Simulation summary

crystal  case  theory  remark  result
α-quartz SiO2(0001) with 9.7 geminal silanols per nm²  etch step (*O)SiF3 + SF4(g) → *OSF3 + SiF4(g) (SF4 breaking the last Si-O back bond; once the site has reacted with 1 HF), 1.44 nm² cell  r2SCAN+rVV10  -  E_HOMO − E_vac of the slab before reaction -8.18 eV; LUMO level of the slab before the etch step (E_vac = 0) -1.93 eV; E_HOMO − E_vac of the slab (after the step, any gaseous product desorbed) -7.88 eV; lowest unoccupied orbital energy ε_LUMO of the slab relative to E_vac (post-step, any volatile product removed) -3.12 eV
F/Si(110) at a coverage of one F on every top-layer Si atom  etch step F2(g) → F (on a further Si) + F (on the site's neighbour Si), with the surface's Si-Si parted (the first reaction of F2 near the Si-Si chain bond of (*Si)(*SiF)2SiF), periodic slab with a lateral area of 1.25 nm²  r2SCAN+rVV10  its k-points omit Γ, so the gap may be too wide  E_HOMO − E_vac of the slab before reaction -7.01 eV; LUMO level of the slab before the etch step (E_vac = 0) -5.02 eV
bare α-Al2O3(1-102)  etch step CHF3(g) → CHF2 (on 1 Al and 1 O) + F (on 1 Al) (CHF3 breaking its C-F bond), 1.22 nm² cell  r2SCAN+rVV10  -  E_HOMO − E_vac of the slab before reaction -6.57 eV; LUMO level of the slab before the etch step (E_vac = 0) -1.81 eV; difference in outward supercell dipole between the transition state and the starting surface (TS minus surface) 0.17 e Å
amorphous Si3N4 with 4.3 NH2 and 4.3 NH per nm²  etch step (*N)Si(OH)3 + H2O(g) + H2O(g) → *NH + H2O(g) + Si(OH)4(g) (H2O breaking the last Si-N back bond, with a second H2O as the proton's relay; once the site has reacted with 2 H2O), at the Si that starts bonded to O at 1.63, O at 1.64, O at 1.64 and N at 1.71 Å, whose 1.71 Å bond breaks, 1.16 nm² cell  r2SCAN+rVV10  one patch of a glass that a learned potential made; one site of one small amorphous model; the surface is metastable, as it has a lower form  E_HOMO − E_vac of the slab before reaction -5.04 eV; LUMO level of the slab before the etch step (E_vac = 0) -1.06 eV; difference in outward supercell dipole between the transition state and the starting surface (TS minus surface) -0.09 e Å; Hirshfeld charge on the reacting N atom at the transition state -0.26 e
(2×1) Ge(100) with one hydrogen atom chemisorbed on each atom of the surface dimers  etch step (*Ge)GeBr3 → *GeBr + GeBr2(g) (GeBr2 leaving; once the site has reacted with 2 HBr), periodic slab with a lateral area of 1.28 nm²  r2SCAN+rVV10  its k-points omit Γ, so the gap may be too wide  E_HOMO − E_vac of the slab before reaction -5.46 eV; LUMO level of the slab before the etch step (E_vac = 0) -4.12 eV